Computed values

* Sc2InAlGaN5 (space group Cm, #8): r2SCAN+D3(BJ)-ATM (remark: doubtful: it includes the strain energy of another functional's geometry) ΔH_mix relative to Sc2InAl2N5 (C2/m) and Sc2InGa2N5 (C2/m) 1.993 meV/atom
* Rb2KTeH (space group P4/mmm, #123), +2% uniaxial strain along [100]: SevenNet-l3i5 (machine-learned potential) strain energy Es 1.068 meV/atom, applied uniaxial stress (σ > 0 for tension) 0.477 GPa
* SnGe2STe2 (space group P3m1), at 4 GPa: PBEsol cell volume per atom 23.6 A^3/atom
* BaMgSi (space group Pnma): r2SCAN θD from elastic constants 267.8 K
* In2Al4P3As3 (space group P3m1, #156): r2SCAN+D4 lowest optical phonon frequency at Γ (imaginary shown as negative) 39.82 cm⁻¹, mean clamped-ion dielectric constant 8.392, directionally averaged long-wavelength refractive index 2.897
* PbTiF6 (space group Fm-3m, #225), -3% uniaxial strain along [001]: r2SCAN ρ 3.885 g/cm^3, mean distance to the closest neighbouring atom 1.923 angstrom, min. F–1NN distance 1.851 angstrom, longest F bond length in the first coordination shell 1.872 angstrom, average strain perpendicular to the loading direction 0.296 %
* MoZnSb (space group I4mm): PET-OMAD-S (machine-learned potential) (remark: without LO-TO splitting) maximum zone-center phonon frequency (no LO-TO splitting) 204 cm⁻¹
* Ga4AlAs2N3 (space group P1, #1): LDA cell volume per atom 14.6 A^3/atom